First-principles data

Cs₂Cd₃SnAs₄ in Cm, No. 8 was studied in r²SCAN+rVV10, where its density equals 5.59 g/cm³, its energy above competing phases equals 7 meV/atom, its cohesive energy equals 2.55 eV/atom and its states at Fermi level equals 0.09 per eV per atom. Within r2SCAN, Ca₂RhH₅ in P4/nmm, No. 129 is found to have a density of 3.35 g/cm³, an energy above competing phases of -12 meV/atom and a cohesive energy of 3.34 eV/atom. Measurements on Ca2RhH5 (fluorite-type metal lattice, Fm-3m) find a density of 3.4 g/cm³. Within r²SCAN+rVV10, PtSBr in C2/m, No. 12 is found to have a calculated band gap of 1.31 eV. NaNO₃ in R3m, No. 160 was studied in PBE, where its calculated least direct gap equals 2.66 eV.